Q: What does PBE give for GeSi (space group #12)?
A: The lattice constant a is 13.15 Å, the lattice constant b is 3.970 Å and the lattice constant c is 11.22 Å.